Simulation summary

When thermal ALD of CuAl2 on Al-terminated θ-CuAl2(001) from Cu(hfac)(cod), then AlH3(N(CH3)3) (doses: 10 Pa for 2 s then 100 Pa for 10 s, with 5 s purges, cod: 1,5-cyclooctadiene, hfac: hexafluoroacetylacetonate) is calculated with a mean-field microkinetic model on RPBE//rev-vdW-DF2 (worse than guessing on published processes) (remark: this model missed its lab check; the precursor already loosens a ligand as it lands; the model has no sink for the precursor's carbon, so any that stays limits growth; some by-products' volatility is assumed; saturation is unsure, as dense layers rebuild the surface; the cycles deposit an excess of the co-reactant's metal, with solid C favoured; the co-reactant alone keeps depositing its own metal), the net number of Al atoms deposited per unit area per cycle at 100 °C is 16000 atoms/nm² and the net number of Cu atoms deposited per unit area per cycle at 100 °C is 0.00 atoms/nm².
When thermal atomic layer deposition of Ni2Al3 on the aluminum-terminated (10-11) surface of Ni2Al3 from Ni(N,N'-diisopropylacetamidinate)2 followed by Al(C2H5)3 (doses: 10 Pa for 2 s then 100 Pa for 10 s, with 5 s purges, iPr-amd: N,N'-diisopropylacetamidinate) is calculated with a mean-field microkinetic model on RPBE//rev-vdW-DF2 (worse than guessing on published processes) (remark: this model missed its lab check; the precursor already loosens a ligand as it lands; the model has no sink for the precursor's carbon, so any that stays limits growth; saturation is unsure, as dense layers rebuild the surface; no growth of Ni2Al3, with solid AlN favoured; that may be false, as this functional puts deposition too far uphill; the co-reactant alone keeps depositing its own metal; not yet steady), the net number of Al atoms deposited per unit area per cycle at 200 °C is 0.034 atoms/nm² and the net number of Ni atoms deposited per unit area per cycle at 200 °C is 0.00 atoms/nm².